Computed values

We ran DD-PBE0 on HSE06 geometries on an O vacancy defect paired with a Zr dopant on a Hf site (Vac_O–Zr_Hf) in ferroelectric orthorhombic HfO2 (charge +1, spin 1/2, on the O site with 3 Hf at a mean 2.10 Å, about C1 symmetry, nucleus: Hf with 6 O at 2.03 to 2.18 Å, 3.88 Å from the atom with the most spin) (remark: the electron may be partly the host's own; the isotropic part lacks core polarization) and found that its ¹⁷⁷Hf isotropic hyperfine parameter a_iso is 96.4 MHz and its ¹⁷⁷Hf anisotropic hyperfine parameter b (A∥ = a + 2b) is 7.86 MHz.